DFT results

InB3P2Sb2(11-20) surface (space group R3m), 9.3 Å film by DFT (r2SCAN) -> electron affinity χ 4.36 eV
cubic CdS(110) surface (space group F-43m), 12.5 Å film by DFT (LDA) -> electron affinity χ 4.84 eV; vs observed: CdS (P63mc): electron affinity 4.5 eV
ZnMgO2 (space group R-3m), neutral O vacancy (V_{O}), 28-atom cell, from the pure elements by AM05 (remark: doubtful: it includes the strain energy of another functional's geometry) -> ΔEf 5.30 eV
wurtzite ZnS(10-10) surface, 9.8 Å film by DFT-PBEsol -> ⟨dNN⟩ 2.264 Å, slab thickness between the outermost nuclei 8.004 Å, minimum interatomic distance 2.198 Å
NbHfO4(100) surface (space group Pmmn), 3.6 Å film by PW91 -> density of states within about 0.2 eV of the Fermi energy 0.216 states/eV per atom
magnetite (Fe3O4) (space group Fd-3m), Cr atom occupying a Fe lattice site (Cr_{Fe}) (6-fold site), 1 in 12 by DFT-PBEsol -> unit-cell edge length a 8.262 Å, mean dopant-site bond length (CN = 6) 1.965 Å, ΔV/V (per-atom volumes) -0.187 %
V3WNb2C3 (space group R3) by TPSS -> volume per atom 12.2 Å3/atom
costibite CoSbS(100) surface (space group Pmn2_1), 7.2 Å film by DFT-PBEsol -> ⟨dNN⟩ 2.214 Å, slab thickness between the outermost nuclei 5.441 Å, minimum interatomic distance 2.076 Å